Calculated properties

compound; symmetry; theory; result
Y6RhS4; Cmcm, orthorhombic; r2SCAN; "resistivity × MFP, worst axis 53.3 ×10⁻¹⁶ Ω m²; spin polarization of the current -2 %"
MnV2Te6; C2/m, monoclinic; r2SCAN+rVV10; resistivity × MFP, worst axis 99.8 ×10⁻¹⁶ Ω m²
Lu2Ni2In; Cmmm, orthorhombic; r2SCAN; resistivity × MFP, worst axis 29.2 ×10⁻¹⁶ Ω m²
Tl2Cu3Br8; C2/m, monoclinic; r2SCAN+U+rVV10; resistivity × MFP, worst axis 118 ×10⁻¹⁶ Ω m²